LiMo3Se6 (P-3m1, no. 164) by GFN1-xTB (tight binding) (remark: doubtful: it relaxed to a cell whose proportions differ from the given one's by over 8%) => lowest zone-center optical phonon frequency (negative if imaginary) 21.20 1/cm
GeSi2N4 (R3m, no. 160), -2.4% uniaxial strain along [1-100] by GFN1-xTB (tight binding) => conduction-band effective mass 1.01 m_0